pristine Mo(110) compared with an amorphous Si3N4 surface carrying 4.3 NH2 and 4.3 NH groups per nm², initial uptake of Mo(CO)6 after the inhibitor C6H6 (100 Pa; a layer with a one-molecule gap in each cell wherever it stays), precursor supplied at 10 Pa by transition-state theory on r2SCAN+rVV10 (no better than guessing on published processes) (remark: this method missed its lab check on sticking probabilities; first steps on ideal surfaces, not a film's selectivity; one patch of a glass that a learned potential made; the slab has a lower form; this approach missed its lab check on selectivity; uptake on Mo(110) may be too high) -> log10 of the relative uptake rate on Mo(110) versus Si3N4 at 150 °C 11.8, log10 of the relative uptake rate on Mo(110) versus Si3N4 at 250 °C 10.3, log10 of the relative uptake rate on Mo(110) versus Si3N4 at 350 °C 9.3